r2SCAN run on La3Rh4Ga4 [I-43m] finished: formation energy = -0.84 eV/atom
r2SCAN+rVV10 run on Ag6CdTe4 [I-42m] finished: real dielectric function ε_1(633 nm) = 16, imaginary permittivity ε″ at 633 nm = 9.9